Simulation summary

Boltzmann equation in the hybrid HSE06 gives Ga2SiTe [I-42d] a κC/(κP + κC) at room temperature (phonon BTE, HSE06) of 1.03 %, a ratio of largest to smallest principal lattice thermal conductivity at room temperature from the phonon Boltzmann equation at the HSE06 level of 1.15, a lowest principal lattice thermal conductivity (LTC) at room temperature from an HSE06 phonon BTE calculation of 10.17 W/m·K, a HSE06 average phonon linewidth-to-frequency ratio at room temperature of 0.6 % and a HSE06-BTE ⟨κl⟩ at room temperature of 11.18 W/m·K.
Boltzmann equation in the hybrid HSE06 predicts that HfO5Y2 [Cmcm, No. 63] has a κC/(κP + κC) at room temperature (phonon BTE, HSE06) of 3.08 %, a ratio of largest to smallest principal lattice thermal conductivity at room temperature from the phonon Boltzmann equation at the HSE06 level of 1.58, a lowest principal lattice thermal conductivity (LTC) at room temperature from an HSE06 phonon BTE calculation of 8.10 W/m·K, a mean relative phonon linewidth at room temperature (BTE, HSE06) of 1.64 % and a directionally averaged HSE06 κL at room temperature of 11.0 W/m·K.
Boltzmann equation in the hybrid HSE06 gives CsHoTe3Zn [Cmcm, No. 63] a κC/(κP + κC) at room temperature (phonon BTE, HSE06) of 9.68 %, a ratio of largest to smallest principal lattice thermal conductivity at room temperature from the phonon Boltzmann equation at the HSE06 level of 4.48, a lowest principal lattice thermal conductivity (LTC) at room temperature from an HSE06 phonon BTE calculation of 0.28 W/m·K, a mean relative phonon linewidth at room temperature (BTE, HSE06) of 2.93 % and a directionally averaged HSE06 κL at room temperature of 0.751 W/m·K.
Boltzmann equation in the hybrid HSE06 gives Gd2LiO6Ru [P2_1/c, No. 14] a κC/(κP + κC) at room temperature (phonon BTE, HSE06) of 13.39 % and a HSE06 average phonon linewidth-to-frequency ratio at room temperature of 4.0 %.
Boltzmann equation in the hybrid HSE06 predicts that scandium sesquiselenide (Sc2Se3) [Fddd, No. 70] has a κC/(κP + κC) at room temperature (phonon BTE, HSE06) of 6.19 %, a κL,max/κL,min (HSE06, 300 K) of 1.1, a phonon thermal conductivity κph at room temperature in the direction of poorest heat conduction, calculated with HSE06 of 3.82 W/m·K, a HSE06 average phonon linewidth-to-frequency ratio at room temperature of 1.4 % and a HSE06-BTE ⟨κl⟩ at room temperature of 4.02 W/m·K.
Boltzmann equation in the hybrid HSE06 gives rhodium diarsenide (RhAs2) [P2_1/c, No. 14] a κC/(κP + κC) at room temperature (phonon BTE, HSE06) of 0.28 %, a ratio of largest to smallest principal lattice thermal conductivity at room temperature from the phonon Boltzmann equation at the HSE06 level of 1.24, a lowest principal lattice thermal conductivity (LTC) at room temperature from an HSE06 phonon BTE calculation of 28.97 W/m·K, a mean relative phonon linewidth at room temperature (BTE, HSE06) of 0.20 %, a HSE06-BTE ⟨κl⟩ at room temperature of 33.42 W/m·K and a directionally averaged HSE06 κL at room temperature with 20 nm grains of 7.18 W/m·K.
Boltzmann equation in the hybrid HSE06 predicts that spinel zinc iron oxide has a κC/(κP + κC) at room temperature (phonon BTE, HSE06) of 3.19 % and a mean relative phonon linewidth at room temperature (BTE, HSE06) of 2.41 %.
Boltzmann equation in the hybrid HSE06 gives Ti3Sn7O20 [Cmmm] a κC/(κP + κC) at room temperature (phonon BTE, HSE06) of 5.29 %, a ratio of largest to smallest principal lattice thermal conductivity at room temperature from the phonon Boltzmann equation at the HSE06 level of 1.28, a phonon thermal conductivity κph at room temperature in the direction of poorest heat conduction, calculated with HSE06 of 14.34 W/m·K, a mean relative phonon linewidth at room temperature (BTE, HSE06) of 1.50 % and a HSE06-BTE ⟨κl⟩ at room temperature of 15.97 W/m·K.
Boltzmann equation in the hybrid HSE06 gives BeLu2O4 [Pnma, No. 62] a κC/(κP + κC) at room temperature (phonon BTE, HSE06) of 18.95 %, a HSE06 average phonon linewidth-to-frequency ratio at room temperature of 6.8 % and a HSE06-BTE ⟨κl⟩ at room temperature of 2.55 W/m·K.
Boltzmann equation in the hybrid HSE06 gives zinc telluride (ZnTe) [F-43m, No. 216] a κC/(κP + κC) at room temperature (phonon BTE, HSE06) of 0.68 %, a ratio of largest to smallest principal lattice thermal conductivity at room temperature from the phonon Boltzmann equation at the HSE06 level of 1.00, a lowest principal lattice thermal conductivity (LTC) at room temperature from an HSE06 phonon BTE calculation of 17.35 W/m·K, a HSE06 average phonon linewidth-to-frequency ratio at room temperature of 1.0 % and a HSE06-BTE ⟨κl⟩ at room temperature of 17.35 W/m·K. Measurements on it find a thermal conductivity of 0.18 W/(cm K) (cubic, 300 K).
Boltzmann equation in the hybrid HSE06 predicts that ordered Mg0.5Hg0.5O [R-3m, No. 166] has a κC/(κP + κC) at room temperature (phonon BTE, HSE06) of 1.30 %, a κL,max/κL,min (HSE06, 300 K) of 1.91, a phonon thermal conductivity κph at room temperature in the direction of poorest heat conduction, calculated with HSE06 of 13.52 W/m·K, a HSE06 average phonon linewidth-to-frequency ratio at room temperature of 2.6 % and a HSE06-BTE ⟨κl⟩ at room temperature of 17.63 W/m·K.
Boltzmann equation in the hybrid HSE06 predicts that barium zirconium borate (BaZr(BO3)2) [R-3c, No. 167] has a κC/(κP + κC) at room temperature (phonon BTE, HSE06) of 17.31 %, a ratio of largest to smallest principal lattice thermal conductivity at room temperature from the phonon Boltzmann equation at the HSE06 level of 1.30, a lowest principal lattice thermal conductivity (LTC) at room temperature from an HSE06 phonon BTE calculation of 1.88 W/m·K, a mean relative phonon linewidth at room temperature (BTE, HSE06) of 3.47 %, a HSE06-BTE ⟨κl⟩ at room temperature of 2.25 W/m·K and a directionally averaged HSE06 κL at room temperature with 20 nm grains of 1.53 W/m·K.
Boltzmann equation in the hybrid HSE06 gives tetraboron carbide (B4C) [Cm, No. 8] a κC/(κP + κC) at room temperature (phonon BTE, HSE06) of 0.19 %, a ratio of largest to smallest principal lattice thermal conductivity at room temperature from the phonon Boltzmann equation at the HSE06 level of 1.17, a lowest principal lattice thermal conductivity (LTC) at room temperature from an HSE06 phonon BTE calculation of 162.89 W/m·K, a mean relative phonon linewidth at room temperature (BTE, HSE06) of 0.17 % and a directionally averaged HSE06 κL at room temperature of 175.52 W/m·K. Experimentally, B4C (B4C type, R-3m) has a thermal conductivity of 27 W/(m K).
Boltzmann equation in the hybrid HSE06 predicts that Sr3SbBO3 [P63/mmc] has a κC/(κP + κC) at room temperature (phonon BTE, HSE06) of 5.87 %, a ratio of largest to smallest principal lattice thermal conductivity at room temperature from the phonon Boltzmann equation at the HSE06 level of 1.02, a lowest principal lattice thermal conductivity (LTC) at room temperature from an HSE06 phonon BTE calculation of 2.53 W/m·K, a mean relative phonon linewidth at room temperature (BTE, HSE06) of 2.52 % and a directionally averaged HSE06 κL at room temperature of 2.56 W/m·K.
Boltzmann equation in the hybrid HSE06 predicts that LiNiPO4 [Cmcm] has a κC/(κP + κC) at room temperature (phonon BTE, HSE06) of 4.98 % and a mean relative phonon linewidth at room temperature (BTE, HSE06) of 3.06 %.
Boltzmann equation in the hybrid HSE06 gives Cd2CuInS4 [I-42m, No. 121] a κC/(κP + κC) at room temperature (phonon BTE, HSE06) of 1.86 %, a ratio of largest to smallest principal lattice thermal conductivity at room temperature from the phonon Boltzmann equation at the HSE06 level of 1.09, a lowest principal lattice thermal conductivity (LTC) at room temperature from an HSE06 phonon BTE calculation of 7.63 W/m·K, a mean relative phonon linewidth at room temperature (BTE, HSE06) of 2.16 % and a directionally averaged HSE06 κL at room temperature of 7.9 W/m·K.
Boltzmann equation in the hybrid HSE06 gives chalcopyrite As2BeSn [I-42d, No. 122] a κC/(κP + κC) at room temperature (phonon BTE, HSE06) of 0.42 %, a ratio of largest to smallest principal lattice thermal conductivity at room temperature from the phonon Boltzmann equation at the HSE06 level of 1.13, a lowest principal lattice thermal conductivity (LTC) at room temperature from an HSE06 phonon BTE calculation of 25.04 W/m·K, a mean relative phonon linewidth at room temperature (BTE, HSE06) of 0.26 % and a directionally averaged HSE06 κL at room temperature of 27.1 W/m·K.
Boltzmann equation in the hybrid HSE06 gives F4LaLi [I4_1/a, No. 88] a κC/(κP + κC) at room temperature (phonon BTE, HSE06) of 11.00 %, a ratio of largest to smallest principal lattice thermal conductivity at room temperature from the phonon Boltzmann equation at the HSE06 level of 1.28, a lowest principal lattice thermal conductivity (LTC) at room temperature from an HSE06 phonon BTE calculation of 3.05 W/m·K, a mean relative phonon linewidth at room temperature (BTE, HSE06) of 2.90 % and a directionally averaged HSE06 κL at room temperature of 3.33 W/m·K.
Boltzmann equation in the hybrid HSE06 gives BaMgCrF7 [P21/c] a κC/(κP + κC) at room temperature (phonon BTE, HSE06) of 26.00 % and a mean relative phonon linewidth at room temperature (BTE, HSE06) of 2.80 %.
Boltzmann equation in the hybrid HSE06 predicts that CaBeSe2 [Fdd2] has a κC/(κP + κC) at room temperature (phonon BTE, HSE06) of 6.82 %, a ratio of largest to smallest principal lattice thermal conductivity at room temperature from the phonon Boltzmann equation at the HSE06 level of 1.50, a lowest principal lattice thermal conductivity (LTC) at room temperature from an HSE06 phonon BTE calculation of 2.43 W/m·K, a mean relative phonon linewidth at room temperature (BTE, HSE06) of 1.79 %, a HSE06-BTE ⟨κl⟩ at room temperature of 2.97 W/m·K and a directionally averaged HSE06 κL at room temperature with 20 nm grains of 1.65 W/m·K.
Boltzmann equation in the hybrid HSE06 predicts that Ga3N5Sr3 [P-1, No. 2] has a κC/(κP + κC) at room temperature (phonon BTE, HSE06) of 10.00 %, a ratio of largest to smallest principal lattice thermal conductivity at room temperature from the phonon Boltzmann equation at the HSE06 level of 1.35, a phonon thermal conductivity κph at room temperature in the direction of poorest heat conduction, calculated with HSE06 of 3.13 W/m·K, a mean relative phonon linewidth at room temperature (BTE, HSE06) of 2.03 % and a HSE06-BTE ⟨κl⟩ at room temperature of 3.53 W/m·K.
Boltzmann equation in the hybrid HSE06 gives ordered Mg0.25Zn0.75Te [I-42m, No. 121] a κC/(κP + κC) at room temperature (phonon BTE, HSE06) of 1.00 %, a ratio of largest to smallest principal lattice thermal conductivity at room temperature from the phonon Boltzmann equation at the HSE06 level of 1.05, a phonon thermal conductivity κph at room temperature in the direction of poorest heat conduction, calculated with HSE06 of 12.2 W/m·K, a mean relative phonon linewidth at room temperature (BTE, HSE06) of 1.00 % and a HSE06-BTE ⟨κl⟩ at room temperature of 12.62 W/m·K.
Boltzmann equation in the hybrid HSE06 predicts that BBaF2GaO3 [P6_3/m, No. 176] has a κC/(κP + κC) at room temperature (phonon BTE, HSE06) of 15.38 %, a ratio of largest to smallest principal lattice thermal conductivity at room temperature from the phonon Boltzmann equation at the HSE06 level of 1.10, a lowest principal lattice thermal conductivity (LTC) at room temperature from an HSE06 phonon BTE calculation of 1.47 W/m·K, a mean relative phonon linewidth at room temperature (BTE, HSE06) of 3.54 % and a directionally averaged HSE06 κL at room temperature of 1.57 W/m·K.
Boltzmann equation in the hybrid HSE06 gives AsInSeZn [R3m, No. 160] a κC/(κP + κC) at room temperature (phonon BTE, HSE06) of 0.93 %, a ratio of largest to smallest principal lattice thermal conductivity at room temperature from the phonon Boltzmann equation at the HSE06 level of 1.04, a lowest principal lattice thermal conductivity (LTC) at room temperature from an HSE06 phonon BTE calculation of 9.34 W/m·K, a mean relative phonon linewidth at room temperature (BTE, HSE06) of 1.61 %, a HSE06-BTE ⟨κl⟩ at room temperature of 9.48 W/m·K and a directionally averaged HSE06 κL at room temperature with 20 nm grains of 2.41 W/m·K.
Boltzmann equation in the hybrid HSE06 predicts that AgBTe2 [I-42d, No. 122] has a κC/(κP + κC) at room temperature (phonon BTE, HSE06) of 8.21 %, a ratio of largest to smallest principal lattice thermal conductivity at room temperature from the phonon Boltzmann equation at the HSE06 level of 1.26, a lowest principal lattice thermal conductivity (LTC) at room temperature from an HSE06 phonon BTE calculation of 1.36 W/m·K, a mean relative phonon linewidth at room temperature (BTE, HSE06) of 2.80 % and a directionally averaged HSE06 κL at room temperature of 1.59 W/m·K.
Boltzmann equation in the hybrid HSE06 gives Cu2Ga2SSe3 [C2, No. 5] a κC/(κP + κC) at room temperature (phonon BTE, HSE06) of 1.75 %, a ratio of largest to smallest principal lattice thermal conductivity at room temperature from the phonon Boltzmann equation at the HSE06 level of 1.14, a lowest principal lattice thermal conductivity (LTC) at room temperature from an HSE06 phonon BTE calculation of 5.78 W/m·K, a mean relative phonon linewidth at room temperature (BTE, HSE06) of 2.16 % and a directionally averaged HSE06 κL at room temperature of 6.11 W/m·K.
Boltzmann equation in the hybrid HSE06 gives AgIn3Sb2Te2 [P-4m2, No. 115] a κC/(κP + κC) at room temperature (phonon BTE, HSE06) of 2.09 % and a HSE06 average phonon linewidth-to-frequency ratio at room temperature of 2.5 %.
Boltzmann equation in the hybrid HSE06 gives ilmenite-type zinc tin trioxide [R-3, No. 148] a κC/(κP + κC) at room temperature (phonon BTE, HSE06) of 5.55 %, a ratio of largest to smallest principal lattice thermal conductivity at room temperature from the phonon Boltzmann equation at the HSE06 level of 1.44, a lowest principal lattice thermal conductivity (LTC) at room temperature from an HSE06 phonon BTE calculation of 5.05 W/m·K, a mean relative phonon linewidth at room temperature (BTE, HSE06) of 2.41 % and a directionally averaged HSE06 κL at room temperature of 6.5 W/m·K.
Boltzmann equation in the hybrid HSE06 gives ErRbSe3Zn [Cmcm, No. 63] a κC/(κP + κC) at room temperature (phonon BTE, HSE06) of 8.67 %, a κL,max/κL,min (HSE06, 300 K) of 5.28, a phonon thermal conductivity κph at room temperature in the direction of poorest heat conduction, calculated with HSE06 of 0.35 W/m·K, a HSE06 average phonon linewidth-to-frequency ratio at room temperature of 3.2 % and a HSE06-BTE ⟨κl⟩ at room temperature of 1.09 W/m·K.
Boltzmann equation in the hybrid HSE06 gives Al3CuP2Se2 [P-4m2, No. 115] a κC/(κP + κC) at room temperature (phonon BTE, HSE06) of 1.19 %, a ratio of largest to smallest principal lattice thermal conductivity at room temperature from the phonon Boltzmann equation at the HSE06 level of 2.56, a lowest principal lattice thermal conductivity (LTC) at room temperature from an HSE06 phonon BTE calculation of 4.19 W/m·K, a mean relative phonon linewidth at room temperature (BTE, HSE06) of 1.11 %, a HSE06-BTE ⟨κl⟩ at room temperature of 8.55 W/m·K and a directionally averaged HSE06 κL at room temperature with 20 nm grains of 2.95 W/m·K.
Boltzmann equation in the hybrid HSE06 predicts that Mg2ZnN2 [I4/mmm] has a κC/(κP + κC) at room temperature (phonon BTE, HSE06) of 1.72 %, a ratio of largest to smallest principal lattice thermal conductivity at room temperature from the phonon Boltzmann equation at the HSE06 level of 1.25, a lowest principal lattice thermal conductivity (LTC) at room temperature from an HSE06 phonon BTE calculation of 15.20 W/m·K, a mean relative phonon linewidth at room temperature (BTE, HSE06) of 1.68 % and a directionally averaged HSE06 κL at room temperature of 16.48 W/m·K.
Boltzmann equation in the hybrid HSE06 predicts that MoO3Y [Pnma, No. 62] has a κC/(κP + κC) at room temperature (phonon BTE, HSE06) of 22.51 % and a HSE06 average phonon linewidth-to-frequency ratio at room temperature of 4.4 %.